Calculated properties

Task: estimate the GGA-PBEsol result for Zr4CON2 (I4/mmm).
Answer: resistivity ρ at 300 K 14.7 μΩ·cm

Q: What does r²SCAN give for BaPtP (P6̄m2, #187)?
A: The flat-surface solar absorptance is 48 %, the LSPR quality factor −ε′/ε″ (λ = 532 nm) is 0.62, the R(532 nm) is 57 %, the light transmittance τ_v of a layer of thickness 10 nm under daylight illumination is 56 %, the absolute reflectance anisotropy between polarizations at 532 nm is 48 points and the intermediate principal plasma energy normalized to the largest is 1.

Q: What does an optimally tuned hybrid with spin-orbit coupling give for Mg3Si2Te6 (P-31c)?
A: The calculated E_gap is 2.20 eV.

Task: estimate the r²SCAN result for Ag₂SrO₂ (I4₁/amd, #141).
Answer: mass density 6.68 g/cm³, decomposition energy (negative if stable) 49 meV atom⁻¹ and atomisation energy per atom 3.92 eV/atom

Task: estimate the r²SCAN result for Na₃Al₃(BO₃)₄ (I4̄3d, #220).
Answer: volume 14.1 Å³ per atom

Q: What does HSE give for Hg₃HfTe₂F₆ (P3̄m1, #164)?
A: The calculated minimum vertical gap between the valence and conduction bands is 3.49 eV.

Q: What does optB86b-vdW give for Cs₃Au₃Hg (P6̄2m, #189)?
A: The mass density is 6.71 g/cm³.

Q: What does HSE give for zinc-blende SrO (F4̄3m, #216)?
A: The magnetization M is 0.00 μB per atom.

Q: What does r²SCAN give for ZrNi4P2 (P42/mnm)?
A: The mass density is 7.64 g/cm³, the decomposition energy (negative if stable) is -20 meV atom⁻¹, the atomisation energy per atom is 5.29 eV/atom and the density of states at the Fermi level is 0.82 per eV per atom.

Q: What does r²SCAN give for WO₃ (Cmcm, #63)?
A: The ε_∞ is 5.16.
When WO3 (P21/c) is measured, the electronic permittivity is 5 (300 K).

Task: estimate the r²SCAN result for TiNb₄Te₄ (I4/m, #87).
Answer: ΔH_f -0.48 eV/atom

Q: What does HSE give for KBrF₂ (R3̄m, #166)?
A: The ΔH_f is -1.80 eV/atom.

Q: What does r2SCAN+rVV10 give for K₅CuSb₂ (P6₃/mmc, #194)?
A: The volume is 37.9 Å³ per atom.

Task: estimate the r2SCAN+rVV10 result for WSi₂P₄ (P6₃/mmc, #194).
Answer: calculated E_gap 0.87 eV

Q: What does linear response in r2SCAN give for Ca₂C (P4/mmm, #123)?
A: The electron-phonon coupling strength is 0.23.

Task: estimate the r²SCAN result for 1T-ZrSe2 (P-3m1).
Answer: ΔH_f -1.58 eV/atom

Q: What does r²SCAN give for beta-AgBiSe₂ (remark: without LO-TO splitting)?
A: The highest optical phonon frequency at Γ is 156 cm^-1.

Q: What does a calculation of effective masses (r2SCAN on HSE06's structure, without spin-orbit coupling) give for YCd₂GaS₄ (P3̄m1, #164)?
A: The average hole effective mass (r2SCAN) is 0.93 m₀, the conduction-band density of states effective mass is 0.25 m₀, the effective electron mass m_n* in the direction of lowest mass is 0.20 m₀, the electron effective mass in the heaviest direction is 0.43 m₀, the vertical energy gap from the conduction band edge to the next band up is 1.50 eV and the hole DOS mass is 3.65 m₀.

Q: What does an independent-particle absorption spectrum (r2SCAN, shifted to HSE06's gap) give for Ba₂MgMoN₄ (P3₁21, #152)?
A: The optical birefringence at 589 nm is 0.048, the n at 589 nm is 2.45 and the calculated blueshift of the optical absorption onset from the electronic band gap is 0.30 eV.

Q: What does r²SCAN give for Th₈C (Fm3̄m, #225)?
A: The volume is 29.6 Å³ per atom.

Task: estimate the r2SCAN, averaged at 300 K result for monoclinic CrS.
Answer: mean hole effective mass m_h* 1.06 m₀

Task: estimate the r²SCAN result for (H3O)LiSO4 (P1).
Answer: largest squared coupling factor of the longitudinal thickness mode 8.8 %, e_33,max 0.46 C m⁻², max. clamped-film piezoelectric constant e31,f 0.46 C m⁻², maximum energy harvesting figure of merit e31,f²/ε 3.7 GPa and highest piezoelectric coupling k² for thickness-shear vibration 9.4 %

Q: What does r²SCAN give for Ti₂TlC MAX phase?
A: The lowest principal value of ρ_e-ph at room temperature from the r2SCAN functional is 8.95 μΩ·cm.

Task: estimate the r²SCAN result for YScSe₂ (R3m, #160).
Answer: mass density 5.43 g/cm³, decomposition energy (negative if stable) 12 meV atom⁻¹, atomisation energy per atom 5.21 eV/atom and density of states at the Fermi level 0.25 per eV per atom